DFT results

| formula | symmetry | system | theory | result |
|---|---|---|---|---|
| Hf2ZrNbS8 | P3m1 | - | rVV10 | density of states N(E) averaged over approximately E_F ± 0.4 eV 0.251 states/eV per atom |
| CaPt3Ga2 | P6/mmm | - | PBEsol | volume 18 Å³ per atom |
| Mg3Tl4Al2 | C2/m | - | r2SCAN | E_form 0.1 eV per atom |
| InAl8 | I4/mmm | (100) surface, 4.4 Å film | MS1 | calculated band gap E_g 0.0 eV |